DFT results

CoSnF4 (P21) by r2SCAN+U+rVV10 => ρ 4.93 g cm⁻³, signed distance to the hull of all other phases (positive above) 19 meV per atom
MgO3Zr (R3c) by DFT-r2SCAN => ρ 4.73 g cm⁻³, signed distance to the hull of all other phases (positive above) 48 meV per atom, atomisation energy per atom 6.57 eV per atom
Ca3GeS2 (Cmcm) by DFT-r2SCAN => ρ 3.00 g cm⁻³, signed distance to the hull of all other phases (positive above) 41 meV per atom, atomisation energy per atom 4.52 eV per atom, Fermi-level density of states 0.24 per eV per atom
AlMo3O6 (P-1) by DFT-r2SCAN => ρ 6.50 g cm⁻³, signed distance to the hull of all other phases (positive above) 140 meV per atom, atomisation energy per atom 5.86 eV per atom